The Au_Pb defect in PbO2 (Pnma, no. 62) (1 in 8) was studied in r²SCAN+rVV10, where its N(E) within ~0.4 eV of EF equals 0.171 states/eV per atom.